Computed values

With rev-vdW-DF2, we obtain for CH2C adsorbed on Mo(111) (remark: this method missed its lab check) an E_f (vs. CH₄(g), H₂(g)) of 1.37 eV. Calculations on Ru(Me-amd) adsorbed on Ru(0001) (Me-amd: N,N'-dimethylacetamidinate) with optB88-vdW//rev-vdW-DF2 (remark: the same calculation in rev-vdW-DF2 missed its lab check) yield a formation energy relative to Ru(s), CH₄(g), NH₃(g) and H₂(g) of 3.93 eV. With rev-vdW-DF2, we obtain for SiSiSi on Rh(111) (remark: this method missed its lab check; an adsorbate's atoms are at most weakly bonded to each other) an E_f (vs. SiH₄(g), H₂(g)) of -4.25 eV.